| formula | space group | system | method | remark | result | experiment |
|---|---|---|---|---|---|---|
| ordered Cu3P0.5As0.5 | P4/mmm, No. 123 | - | PBE | - | frequency of the lowest Γ-point optical mode (negative values denote imaginary frequencies) 89.69 1/cm | - |
| Ca3SiO | Pm-3m, No. 221 | - | PET-MAD-S 1.6 (machine-learned potential) | - | frequency of the lowest Γ-point optical mode (negative values denote imaginary frequencies) 131.7 1/cm | - |
| Sc2AlN3 | Immm, No. 71 | - | PBEsol | doubtful | frequency of the lowest Γ-point optical mode (negative values denote imaginary frequencies) 148.4 1/cm | - |
| GeSSe | - | sheet, on the lattice of SnSSe | PET-MAD-S 1.6 (machine-learned potential) | - | frequency of the lowest Γ-point optical mode (negative values denote imaginary frequencies) 68.25 1/cm | - |
| HfTi3O8 | P-4m2 | - | PBEsol | - | frequency of the lowest Γ-point optical mode (negative values denote imaginary frequencies) -119.8 1/cm; ε_∞ (isotropic average) 7.444 | - |
| Bi2S3 | - | two-dimensional (2D) nanosheet, in-plane ε_xx = ε_yy = +2% | LDA | - | frequency of the lowest Γ-point optical mode (negative values denote imaginary frequencies) 31.87 1/cm | - |
| In2AlAsSb2 | Imm2, No. 44 | - | PBE | - | frequency of the lowest Γ-point optical mode (negative values denote imaginary frequencies) 38.47 1/cm | - |
| ordered BaZr0.5Ti0.5O3 | P4mm, No. 99 | uniaxial strain ∥ [100]: -2% | PET-MAD-S 1.6 (machine-learned potential) | - | frequency of the lowest Γ-point optical mode (negative values denote imaginary frequencies) 93.42 1/cm | - |
| SnGe | F-43m | +3% biaxial strain in the (001) plane, other dimensions held | GFN1-xTB (tight binding) | - | frequency of the lowest Γ-point optical mode (negative values denote imaginary frequencies) 207.9 1/cm | - |
| AgLaO2 | R-3m, No. 166 | - | PBEsol | - | frequency of the lowest Γ-point optical mode (negative values denote imaginary frequencies) 33.62 1/cm | - |
| In3Au | Fm-3m, No. 225 | - | PET-OMat-S (machine-learned potential) | - | frequency of the lowest Γ-point optical mode (negative values denote imaginary frequencies) 13.22 1/cm | - |
| AlSb | F-43m | +3% biaxial strain in the (001) plane | PET-MAD-S 1.6 (machine-learned potential) | - | frequency of the lowest Γ-point optical mode (negative values denote imaginary frequencies) 293.9 1/cm | - |
| K2VPO6 | Fm-3m, No. 225 | under an applied pressure of 9 GPa | PBE | - | frequency of the lowest Γ-point optical mode (negative values denote imaginary frequencies) -165.0 1/cm; optical anisotropy Δn (n_e − n_o) 0.000 | - |
| NaScHfTiO6 | F-43m, No. 216 | - | MACE-MPA-0 (machine-learned potential) | - | frequency of the lowest Γ-point optical mode (negative values denote imaginary frequencies) -330.4 1/cm | - |
| ZrO2 | P4_2/nmc, No. 137 | ε_biax = +2% in the (110) plane | PBEsol | - | frequency of the lowest Γ-point optical mode (negative values denote imaginary frequencies) 73.36 1/cm; ε_∞ (isotropic average) 5.549; long-wavelength index of refraction (isotropic average) 2.356 | ZrO2 (tetragonal, P42/nmc): refractive index = 2.05 (film, visible region, approximate); unstrained ZrO2 (tetragonal, P42/nmc): electronic permittivity = 4.9 (average over directions) |
| HfGeO4 | C2/m, No. 12 | - | SevenNet-0 (machine-learned potential) | - | frequency of the lowest Γ-point optical mode (negative values denote imaginary frequencies) 80.03 1/cm | - |